Calculated properties

compound & symmetry & theory & volume [Å³/atom] \\
\hline
AgBiGe2S6 & C2/c & r²SCAN & 23.7 \\
BaIn11Sn & C2/m, #12 & r²SCAN & 28.4 \\
W2MoTe2Se2S2 & P3m1, #156 & r²SCAN+rVV10 & 21.9 \\
HfAuSi & Pnma, #62 & r²SCAN & 17.0 \\